Simulation summary

Task: estimate the ωB97M(2)//PBE0-D3(BJ) result for the gas-phase reaction Co(acac)3 → Co(acac)2 + acac (acac: acetylacetonato) (remark: not checked against measurements; the functionals disagree widely).
Answer: DH_298 (bond dissociation enthalpy) 255.8 kJ mol⁻¹